Cs₂PF₆ (Fm3̄m, cubic) was studied in PBEsol, where its V/N equals 19.9 Å³ per atom. Within PBEsol, Sc₃Co₂Ga (P4/mmm, tetragonal) (AFM, alternating (110) planes) is found to have a V/N of 15.8 Å³ per atom. Sn₄TeS₇ (P3m1, trigonal) ((0001) in-plane biaxial strain of +1.5%) was studied in rVV10, where its V/N equals 25.3 Å³ per atom. Within r2SCAN, MnRh₅Co₂ (I4/mmm, tetragonal) (remark: doubtful) is found to have a V/N of 13.2 Å³ per atom. Within vdW-DF2, CaPbAg₄Ge₂S₈ (P222, orthorhombic) (remark: doubtful: it relaxed to a cell whose proportions differ from the given one's by over 8%) is found to have a V/N of 25.5 Å³ per atom. MgScCuZn (F-43m) was studied in PET-MAD-S 1.6 (machine-learned potential), where its V/N equals 16.7 Å³ per atom. MgCd2HgTe4 (P3m1) (P3m1 order with 10% unlike pairs) was studied in LDA, where its V/N equals 33.3 Å³ per atom. Within SevenNet-l3i5 (machine-learned potential), Sr₂PtNiO₆ (R3̄, rhombohedral) ((112̄0) in-plane biaxial strain of -0.5%) is found to have a V/N of 12.7 Å³ per atom.